Calculated properties

Within LAK on r2SCAN geometries, a Ga atom (bonded to 4 O; 3.92 Å from the defect) at interstitial H (charge -1; as H on metal; nearest metals Zn at 1.6 Å, Zn at 1.7 Å, Ga at 3.0 Å, Ga at 3.1 Å and Zn at 3.6 Å) in amorphous In-Ga-Zn-O (In:Ga:Zn = 1:1:4) (remark: such values missed their lab check; a learned potential made the glass; usually not the lowest form at this charge) is found to have a ⁷¹Ga NMR quadrupolar coupling parameter C_Q of 12.6 MHz. Within rev-vdW-DF2, Ru(CH2CHCHCH2)(CO)3* + O* → Ru(CH2CHCHCH)(CO)3* + OH* on Ru(0001) predosed to 10.1 O per nm² (A = 1.59 nm²) is found to have a stretched C-H bond length in the TS geometry (bond breaking) of 1.36 Å, a TS H···O distance (bond formation) of 1.30 Å, an absolute value of the transition-state imaginary frequency, frozen slab of 1010 cm^-1, a net adsorbate charge at the transition state from Bader analysis of -0.34 e and a zero-point energy correction to the forward activation energy of -0.20 eV.